Calculated properties

Formula; System; Theory; Remark; Result
amorphous SiO2 with a surface OH density of 4.1 nm⁻²; "Cl atom (in a molecule with no bond to the surface; bonded to Hf; accepting 2 H bonds from O) of intact adsorbed HfCp2Cl2, surface coverage 0.69 nm⁻²"; HSE06 ΔSCF on r²SCAN+rVV10 geometries; "its lab check passed, but had no case like this; one small patch, and a learned potential made the glass; the surface is metastable, as it has a lower form"; BE(Cl 2p3/2) relative to E_vac of the surface prior to adsorption (single-line experimental calibration) 204.48 eV
bare Ir(111); "Cl atom (in Cl2Ti; bonded to Ti) of the adsorbed product of the step TiCl3* → TiCl2* + Cl* (earlier: TiCl4 dissociates at its bond to Cl), coverage 0.98 per nm²"; RPBE ΔSCF on r²SCAN+rVV10 geometries; "its lab check passed, but had no case like this; the product may have lower forms"; binding energy Eb of the chlorine 2p3/2 level with respect to the Fermi energy after calibration to one experimental line 198.06 eV
surface-hydroxylated (0001) α-Al2O3 (areal density of bridging OH = 15.3 nm⁻²); "Cl atom (bonded to Al; accepting 2 H bonds from O; one of 2 alike) of intact adsorbed AlMeCl2, surface coverage 0.73 nm⁻²"; HSE06 ΔSCF on r²SCAN+rVV10 geometries; its lab check passed, but had no case like this; BE(Cl 2p3/2) relative to E_vac of the surface prior to adsorption (single-line experimental calibration) 203.37 eV
O(2×2)/Ru(0001) surface with hcp-site O at 1/4 ML coverage; "Cl atom (bonded to Hf, and to Ru of the surface; one of 2 alike) of intact adsorbed HfCp2Cl2, surface coverage 0.99 nm⁻²"; RPBE ΔSCF on r²SCAN+rVV10 geometries; its lab check passed, but had no case like this; binding energy Eb of the chlorine 2p3/2 level with respect to the Fermi energy after calibration to one experimental line 198.43 eV
Mo(110) with half a monolayer of O adsorbed at three-fold hollows in a (2×1) pattern; "Cl atom (bonded to Mo; Cl-Mo 2.26 Å) of intact adsorbed MoCl5, surface coverage 0.89 nm⁻²"; RPBE ΔSCF on r²SCAN+rVV10 geometries; "its lab check passed, but had no case like this; partly dissociated, with a bond stretched by over 18%; at best metastable, as a reacted form is lower; a charge-transfer final state, so the main line may lie higher"; binding energy Eb of the chlorine 2p3/2 level with respect to the Fermi energy after calibration to one experimental line 198.00 eV
hydroxylated monoclinic HfO2(001), with 7.6 bridging OH per nm²; "Cl atom (in Cl3Hf; bonded to Hf; one of 2 alike) of the adsorbed product of the step O-H* + HfCl4 → O-HfCl3* + HCl, coverage 0.95 per nm²"; r²SCAN ΔSCF on r²SCAN+rVV10 geometries; "its lab check passed, but had no case like this; the product may have lower forms"; BE(Cl 2p3/2) relative to E_vac of the surface prior to adsorption (single-line experimental calibration) 203.35 eV
β-Si3N4(0001) with 6.0 NH2 and 6.0 NH per nm²; "Cl atom (in Cl2Si; bonded to Si; one of 2 alike) of reacted SiCl2 (turned into Cl2H2NSi (with NH2 from the slab, on Si)), coverage 0.67 per nm²"; r²SCAN ΔSCF on r²SCAN+rVV10 geometries; "its lab check passed, but had no case like this; other products may be lower"; BE(Cl 2p3/2) relative to E_vac of the surface prior to adsorption (single-line experimental calibration) 203.48 eV
bare amorphous InGaZnO4; Cl atom (bonded to Ti) of intact adsorbed TiCl4, coverage 0.86 per nm²; PBEsol ΔSCF on r²SCAN+rVV10 geometries; "its lab check passed, but had no case like this; one small patch, and a learned potential made the glass"; BE(Cl 2p3/2) relative to E_vac of the surface prior to adsorption (single-line experimental calibration) 204.18 eV